First-principles data

At the transition-state theory on r2SCAN+rVV10 with PBEsol's prefactor level, a single Ru adatom at an Ag-decorated B step of Ru(0001) (triangular microfacet, Ag in every third edge site) (remark: this method missed its lab check on barriers; the adatom is metastable, as it's lower once it enters or rearranges the surface; the program warned about an electronic state; functionals disagree on its spin; the slab's magnetism may be an artefact; the added element's arrangement is assumed; the prefactor is assumed, and may be tenfold off) shows an exchange rate per path for step descent at 25 °C of 150 s⁻¹, an exchange rate per path for step descent at 100 °C of 18000 s⁻¹, an exchange rate per path for step descent at 250 °C of 4.2e+06 s⁻¹ and an exchange rate per path for step descent at 400 °C of 8.6e+07 s⁻¹.
At the RPBE//rev-vdW-DF2 level, Ti(NH2)Br3 adsorbed on N/Ti-terminated TiN(100) (remark: the same calculation in rev-vdW-DF2 missed its lab check) shows a formation energy ΔEf with respect to solid titanium and gaseous HBr, NH₃ and H₂ of -6.05 eV.